DFT results

Within r²SCAN, LaNiMn2N3 (P6322) is found to have an E_f of -0.48 eV per atom. KMnTe2 (I-4m2) was studied in r²SCAN, where its E_f equals -0.74 eV per atom. ScGeSeF5 (Imma) was studied in r2SCAN+rVV10, where its E_f equals -2.90 eV per atom. V2WO7 (P21/c) was studied in r2SCAN+U+rVV10, where its E_f equals -2.33 eV per atom. Within r2SCAN+rVV10, HfGeAs2 (P4/nmm) is found to have an E_f of -0.53 eV per atom. Within r²SCAN, SrTiInSi2 (P42/mmc) is found to have an E_f of -0.38 eV per atom. YCu5O4 (P2/c) was studied in r²SCAN, where its E_f equals -1.31 eV per atom. Pt2GaSe5F (P-1) was studied in r2SCAN+rVV10, where its E_f equals -0.82 eV per atom. Within r²SCAN, Sr2ZnGeS5 (P21/c) is found to have an E_f of -1.47 eV per atom. Within r2SCAN+rVV10, Cu2HgBeO5 (P2) is found to have an E_f of -1.07 eV per atom. Within r²SCAN, CuInO (P3) is found to have an E_f of -0.95 eV per atom. MnFeSe2I (C2/m) was studied in r2SCAN+rVV10, where its E_f equals -0.57 eV per atom.